Cs2IrCl6 (space group Fm-3m) by GGA-PBEsol -> net magnetic moment μ 0.11 μB/atom
Mn2SeSO8 (space group Amm2), spins ferromagnetic by PBE0 -> net magnetic moment μ 0.83 μB/atom
NbRuO₄ (space group Cmmm, orthorhombic), uniaxial [100] strain of -0.8% by HSEsol -> net magnetic moment μ 0.18 μB/atom
CoFe₇ (space group P2/m, monoclinic), (100) biaxial strain, ε = +1.6% by GGA-PBE -> net magnetic moment μ 2.33 μB/atom